Computed values

r²SCAN run on LaNi2SnSb (space group P4/nmm) finished: plasma energy = 3.62 eV, root-mean-square Fermi velocity = 3.68 ×10⁵ m/s, λ × ρ0 = 15.4 ×10⁻¹⁶ Ω m², ħω_p,min = 2.63 eV, largest intraband plasma frequency = 4.02 eV, resistivity scaling figure of merit ρλ for the best axis = 12.9 ×10⁻¹⁶ Ω m²
r²SCAN+rVV10 run on Ba2NpS4 (barium neptunium sulfide) (space group Pbam, no. 55) finished: minimum neptunium–sulfur bond distance d_min = 2.64 Å, minimum barium–sulfur bond distance d_min = 3.09 Å
r²SCAN run on La2MgAu3Sn4 (space group P-4m2) finished: minimum gold–tin bond distance d_min = 2.65 Å, minimum magnesium–tin bond distance d_min = 2.82 Å, minimum lanthanum–tin bond distance d_min = 3.48 Å
r²SCAN run on Fe2Pt3Ag intermetallic (space group P4/mmm, no. 123) finished: magnetisation μ0M = 0.99 T, spin polarisation at the Fermi level = -56 %
r²SCAN+rVV10 run on C8H15Cl3N2O4 (space group P2_1, no. 4) finished: carbon 2p occupation number per atom = 2.6, centroid of the occupied C 2p PDOS (E_VBM = 0) = -4.70 eV, hydrogen 1s occupation number per atom = 0.6, centroid of the occupied H 1s PDOS (E_VBM = 0) = -5.32 eV, oxygen 2p occupation number per atom = 4.7, centroid of the occupied O 2p PDOS (E_VBM = 0) = -2.47 eV
r²SCAN run on MnPdPtO6 (manganese palladium platinum oxide) (space group P-31c, no. 163) finished: atomic volume = 10.0 Å³/atom
r²SCAN run on CuAl2Se4 (copper aluminum selenide) (space group I-42m, no. 121) finished: incompressibility = 44 GPa
r²SCAN+rVV10 run on KMnPu2Se4 (potassium manganese plutonium selenide) (space group Cmcm, no. 63) finished: minimum manganese–selenium bond distance d_min = 2.48 Å, minimum plutonium–selenium bond distance d_min = 2.90 Å, minimum potassium–selenium bond distance d_min = 3.27 Å